Calculated properties

anatase titania, nearest-neighbor Mg_Ti–N_O pair, most favourable atomic arrangement for each defect charge; HSE06 (remark: the supercell may bias an open shell's anisotropy; not checked against measurements); ΔE^f (q = 0, hydrostatic, ΔV/V_0 = -1.5%) 228 meV; ΔE^f (q = 0, hydrostatic, ΔV/V_0 = +1.5%) -239 meV; formation enthalpy change of the defect in charge state 0 with -2% equibiaxial strain in the (001) plane 258 meV; formation enthalpy change of the defect in charge state 0 with +2% equibiaxial strain in the (001) plane -340 meV; formation energy at -1% strain under [100] uniaxial stress relative to the unstrained crystal, charge state 0, energetically most favourable orientation -2 meV; formation energy at +1% strain under [100] uniaxial stress relative to the unstrained crystal, charge state 0, energetically most favourable orientation -128 meV
hexagonal close-packed ruthenium metal, P_Ru defect; PBEsol (remark: this method missed its lab check); change in defect formation energy at -1.5% volumetric strain under hydrostatic deformation -50 meV; change in defect formation energy at +1.5% volumetric strain under hydrostatic deformation 43 meV; change in defect formation energy at -2% biaxial strain in the (001) plane -149 meV; change in defect formation energy at +2% biaxial strain in the (001) plane 34 meV; change in defect formation energy at -1% strain under uniaxial stress along [100] -25 meV; change in defect formation energy at +1% strain under uniaxial stress along [100] 11 meV
magnesia (space group Fm-3m, cubic), Pt_Mg defect, most favourable atomic arrangement for each defect charge; HSE06 (remark: not checked against measurements); hydrostatic strain-induced shift in formation energy for charge state q = +2 at ΔV/V = -1.5%, with E_F at the valence band maximum 78 meV; hydrostatic strain-induced shift in formation energy for charge state q = +2 at ΔV/V = +1.5%, with E_F at the valence band maximum -74 meV; change in defect formation energy at -2% biaxial strain in the (001) plane, most favorable orientation, charge state +2, Fermi level at the VBM 250 meV; change in defect formation energy at +2% biaxial strain in the (001) plane, most favorable orientation, charge state +2, Fermi level at the VBM -80 meV; strain-induced shift in formation energy for the lowest-energy defect orientation, uniaxial stress along [110], -1% strain, q = +2, E_F = E_VBM 98 meV; strain-induced shift in formation energy for the lowest-energy defect orientation, uniaxial stress along [110], +1% strain, q = +2, E_F = E_VBM 57 meV
low quartz (silicon dioxide), nearest-neighbor F_O–V_O pair, most favourable atomic arrangement for each defect charge; HSE06 (remark: the supercell may bias an open shell's anisotropy; not checked against measurements); ΔE^f (q = 0, hydrostatic, ΔV/V_0 = -1.5%) -5 meV; ΔE^f (q = 0, hydrostatic, ΔV/V_0 = +1.5%) 9 meV; formation enthalpy change of the defect in charge state 0 with -2% equibiaxial strain in the (001) plane -3 meV; formation enthalpy change of the defect in charge state 0 with +2% equibiaxial strain in the (001) plane 25 meV; formation energy at -1% strain under [100] uniaxial stress relative to the unstrained crystal, charge state 0, energetically most favourable orientation -35 meV; formation energy at +1% strain under [100] uniaxial stress relative to the unstrained crystal, charge state 0, energetically most favourable orientation -17 meV
diamond cubic elemental silicon, Cd_i defect, most favourable atomic arrangement for each defect charge; HSE06; hydrostatic strain-induced shift in formation energy for charge state q = +2 at ΔV/V = -1.5%, with E_F at the valence band maximum 183 meV; hydrostatic strain-induced shift in formation energy for charge state q = +2 at ΔV/V = +1.5%, with E_F at the valence band maximum -176 meV; formation energy at -2% (001) biaxial strain relative to the unstrained crystal, charge state +2, Fermi level at the valence band maximum 501 meV; formation energy at +2% (001) biaxial strain relative to the unstrained crystal, charge state +2, Fermi level at the valence band maximum 43 meV; strain-induced shift in formation energy for charge state q = +2 with E_F at the valence band maximum, uniaxial stress along [110], ε = -1% 218 meV; strain-induced shift in formation energy for charge state q = +2 with E_F at the valence band maximum, uniaxial stress along [110], ε = +1% 8 meV
hafnium zirconate (space group Pc, monoclinic), nearest-neighbor W_Hf–O_i pair, chemically ordered alloy, most stable configuration at every charge state; HSE06 (remark: not checked against measurements); hydrostatic strain-induced shift in formation energy for charge state q = +2 at ΔV/V = -1.5%, with E_F at the valence band maximum 43 meV; hydrostatic strain-induced shift in formation energy for charge state q = +2 at ΔV/V = +1.5%, with E_F at the valence band maximum -71 meV; formation energy at -2% (001) biaxial strain relative to the unstrained crystal, charge state +2, Fermi level at the valence band maximum -88 meV; formation energy at +2% (001) biaxial strain relative to the unstrained crystal, charge state +2, Fermi level at the valence band maximum -32 meV; strain-induced shift in formation energy for charge state q = +2 with E_F at the valence band maximum, uniaxial stress along [100], ε = -1% 61 meV; strain-induced shift in formation energy for charge state q = +2 with E_F at the valence band maximum, uniaxial stress along [100], ε = +1% -67 meV
wurtzite aluminium nitride, O_i defect, most favourable atomic arrangement for each defect charge; HSE06 (remark: the same atoms are lower as another defect; not checked against measurements); hydrostatic strain-induced shift in formation energy for charge state q = +1 at ΔV/V = -1.5%, with E_F at the valence band maximum 214 meV; hydrostatic strain-induced shift in formation energy for charge state q = +1 at ΔV/V = +1.5%, with E_F at the valence band maximum -207 meV; formation energy at -2% (001) biaxial strain relative to the unstrained crystal, charge state +1, Fermi level at the valence band maximum 275 meV; formation energy at +2% (001) biaxial strain relative to the unstrained crystal, charge state +1, Fermi level at the valence band maximum -279 meV; strain-induced shift in formation energy for the lowest-energy defect orientation, uniaxial stress along [100], -1% strain, q = +1, E_F = E_VBM -2 meV; strain-induced shift in formation energy for the lowest-energy defect orientation, uniaxial stress along [100], +1% strain, q = +1, E_F = E_VBM -72 meV
wurtzite GaN (space group P63mc), Ag on Ga's site, in its lowest form at each charge; HSE06 (remark: not checked against measurements); ΔE^f (q = 0, hydrostatic, ΔV/V_0 = -1.5%) 138 meV; ΔE^f (q = 0, hydrostatic, ΔV/V_0 = +1.5%) -136 meV; formation enthalpy change of the defect in charge state 0 with +2% equibiaxial strain in the (001) plane -337 meV; formation energy at -1% strain under [100] uniaxial stress relative to the unstrained crystal, charge state 0, energetically most favourable orientation 22 meV; formation energy at +1% strain under [100] uniaxial stress relative to the unstrained crystal, charge state 0, energetically most favourable orientation -93 meV
wurtzite zinc(II) oxide, Fe_Zn defect, most favourable atomic arrangement for each defect charge; HSE06 (remark: not checked against measurements); hydrostatic strain-induced shift in formation energy for charge state q = +1 at ΔV/V = -1.5%, with E_F at the valence band maximum 26 meV; hydrostatic strain-induced shift in formation energy for charge state q = +1 at ΔV/V = +1.5%, with E_F at the valence band maximum -26 meV; formation energy at -2% (001) biaxial strain relative to the unstrained crystal, charge state +1, Fermi level at the valence band maximum 68 meV; formation energy at +2% (001) biaxial strain relative to the unstrained crystal, charge state +1, Fermi level at the valence band maximum -75 meV; strain-induced shift in formation energy for the lowest-energy defect orientation, uniaxial stress along [100], -1% strain, q = +1, E_F = E_VBM 27 meV; strain-induced shift in formation energy for the lowest-energy defect orientation, uniaxial stress along [100], +1% strain, q = +1, E_F = E_VBM 6 meV
elemental silver (space group Fm-3m, cubic), Cu_Ag defect; PBEsol (remark: this method missed its lab check); change in defect formation energy at -1.5% volumetric strain under hydrostatic deformation -55 meV; change in defect formation energy at +1.5% volumetric strain under hydrostatic deformation 52 meV; change in defect formation energy at -2% biaxial strain in the (111) plane -93 meV; change in defect formation energy at +2% biaxial strain in the (111) plane 68 meV; change in defect formation energy at -1% strain under uniaxial stress along [100] -6 meV; change in defect formation energy at +1% strain under uniaxial stress along [100] 5 meV
rutile stannic oxide, C_O defect, most favourable atomic arrangement for each defect charge; HSE06 (remark: not checked against measurements); hydrostatic strain-induced shift in formation energy for charge state q = +2 at ΔV/V = -1.5%, with E_F at the valence band maximum 111 meV; hydrostatic strain-induced shift in formation energy for charge state q = +2 at ΔV/V = +1.5%, with E_F at the valence band maximum -124 meV; formation energy at -2% (001) biaxial strain relative to the unstrained crystal, charge state +2, Fermi level at the valence band maximum -84 meV; formation energy at +2% (001) biaxial strain relative to the unstrained crystal, charge state +2, Fermi level at the valence band maximum -16 meV; strain-induced shift in formation energy for the lowest-energy defect orientation, uniaxial stress along [100], -1% strain, q = +2, E_F = E_VBM -43 meV; strain-induced shift in formation energy for the lowest-energy defect orientation, uniaxial stress along [100], +1% strain, q = +2, E_F = E_VBM -36 meV
indium gallium zinc oxide (space group P2/m, monoclinic), nearest-neighbor Si_Ga–V_In pair, cation-ordered cell, minimum-energy defect configuration for every charge state; HSE06 (remark: the supercell may bias an open shell's anisotropy; not checked against measurements); hydrostatic strain-induced shift in formation energy for charge state q = -1 at ΔV/V = -1.5%, with E_F at the valence band maximum -36 meV; hydrostatic strain-induced shift in formation energy for charge state q = -1 at ΔV/V = +1.5%, with E_F at the valence band maximum 20 meV; formation energy at -2% (001) biaxial strain relative to the unstrained crystal, charge state -1, Fermi level at the valence band maximum -358 meV; formation energy at +2% (001) biaxial strain relative to the unstrained crystal, charge state -1, Fermi level at the valence band maximum 127 meV; strain-induced shift in formation energy for charge state q = -1 with E_F at the valence band maximum, uniaxial stress along [100], ε = -1% -47 meV; strain-induced shift in formation energy for charge state q = -1 with E_F at the valence band maximum, uniaxial stress along [100], ε = +1% 34 meV